Simulation summary

* beta-ZrNCl: r2SCAN+rVV10 electrons per atom (filled shells, Zr 4d) 2.0, band centre from the valence band top (filled shells, Zr 4d) -3.27 eV, electrons per atom (filled shells, N 2p) 4.1, band centre from the valence band top (filled shells, N 2p) -2.52 eV, electrons per atom (filled shells, Cl 3p) 5.4, band centre from the valence band top (filled shells, Cl 3p) -3.05 eV
* Zr₈C₂O (C2/m, No. 12): DFT-r2SCAN electrons per atom (filled shells, Zr 4d) 2.9, band centre from the Fermi level (filled shells, Zr 4d) -1.62 eV, electrons per atom (filled shells, C 2p) 3.3, band centre from the Fermi level (filled shells, C 2p) -2.94 eV, electrons per atom (filled shells, O 2p) 4.9, band centre from the Fermi level (filled shells, O 2p) -6.87 eV
* Sr2MgZn2Sn2(PO4)4 (P1): DFT-r2SCAN electrons per atom (filled shells, Zn 3d) 10, band centre from the valence band top (filled shells, Zn 3d) -6.15 eV, electrons per atom (filled shells, Sn 5s) 1.6, band centre from the valence band top (filled shells, Sn 5s) -5.24 eV, electrons per atom (filled shells, Sn 5p) 1.6, band centre from the valence band top (filled shells, Sn 5p) -3.10 eV
* Ca₃Zn₂ (P4₂/mnm, No. 136): DFT-r2SCAN electrons per atom (filled shells, Zn 3d) 10, band centre from the Fermi level (filled shells, Zn 3d) -7.19 eV
* FeCo6Ga5 (Cmmm): DFT-r2SCAN electrons per atom (filled shells, Ga 4p) 2.5, band centre from the Fermi level (filled shells, Ga 4p) -4.48 eV
* Hf₂ZrSb (Cmcm, No. 63): DFT-r2SCAN electrons per atom (filled shells, Sb 5p) 3.6, band centre from the Fermi level (filled shells, Sb 5p) -3.93 eV
* MgCr₃Pd₁₂ (P4/mmm, No. 123): DFT-r2SCAN electrons per atom (filled shells, Cr 3d) 4.8, band centre from the Fermi level (filled shells, Cr 3d) -1.83 eV, electrons per atom (filled shells, Pd 4d) 9.4, band centre from the Fermi level (filled shells, Pd 4d) -2.75 eV
* BaYAuSi₃ (Fmmm, No. 69): DFT-r2SCAN electrons per atom (filled shells, Si 3p) 3.2, band centre from the Fermi level (filled shells, Si 3p) -3.56 eV
* DyCoC (P4₂/mmc, No. 131): DFT-r2SCAN electrons per atom (filled shells, Dy 5d) 2.1, electrons per atom (filled shells, Co 3d) 7.6, band centre from the Fermi level (filled shells, Co 3d) -2.54 eV, electrons per atom (filled shells, C 2p) 3.4, band centre from the Fermi level (filled shells, C 2p) -3.35 eV
* ordered CaMg₀.₅Zn₀.₅ (P4/mmm, No. 123): DFT-r2SCAN electrons per atom (filled shells, Zn 3d) 10, band centre from the Fermi level (filled shells, Zn 3d) -7.13 eV
* Ti₃N₂ (R3̄c, No. 167): DFT-r2SCAN electrons per atom (filled shells, Ti 3d) 2.7, band centre from the Fermi level (filled shells, Ti 3d) -2.38 eV, electrons per atom (filled shells, N 2p) 4.1, band centre from the Fermi level (filled shells, N 2p) -5.10 eV
* ordered TiTe₀.₅Se₁.₅ (Pm, No. 6): r2SCAN+rVV10 electrons per atom (filled shells, Ti 3d) 2.7, band centre from the Fermi level (filled shells, Ti 3d) -2.88 eV, electrons per atom (filled shells, Te 5s) 1.8, band centre from the Fermi level (filled shells, Te 5s) -11.13 eV, electrons per atom (filled shells, Te 5p) 4.3, band centre from the Fermi level (filled shells, Te 5p) -2.64 eV
* C16H11BrO (Pc): r2SCAN+rVV10 electrons per atom (filled shells, C 2p) 2.8, band centre from the valence band top (filled shells, C 2p) -4.86 eV, electrons per atom (filled shells, H 1s) 0.7, band centre from the valence band top (filled shells, H 1s) -5.78 eV, electrons per atom (filled shells, O 2p) 4.6, band centre from the valence band top (filled shells, O 2p) -3.25 eV
* Ba₂As₃ (P2₁/c, No. 14): r2SCAN+rVV10 electrons per atom (filled shells, Ba 5p) 6.0, band centre from the valence band top (filled shells, Ba 5p) -13.27 eV, electrons per atom (filled shells, As 4s) 1.8, band centre from the valence band top (filled shells, As 4s) -10.01 eV, electrons per atom (filled shells, As 4p) 4.1, band centre from the valence band top (filled shells, As 4p) -2.08 eV
* Te6O11Cl2 (Cmcm): r2SCAN+rVV10 electrons per atom (filled shells, Te 5s) 1.5, band centre from the valence band top (filled shells, Te 5s) -8.25 eV, electrons per atom (filled shells, Te 5p) 1.8, band centre from the valence band top (filled shells, Te 5p) -4.51 eV, electrons per atom (filled shells, Cl 3p) 5.6, band centre from the valence band top (filled shells, Cl 3p) -1.16 eV
* HfPd₈Sb₂ (Immm, No. 71): DFT-r2SCAN electrons per atom (filled shells, Hf 5d) 2.7, band centre from the Fermi level (filled shells, Hf 5d) -3.36 eV, electrons per atom (filled shells, Pd 4d) 9.3, band centre from the Fermi level (filled shells, Pd 4d) -3.34 eV, electrons per atom (filled shells, Sb 5s) 1.6, band centre from the Fermi level (filled shells, Sb 5s) -10.39 eV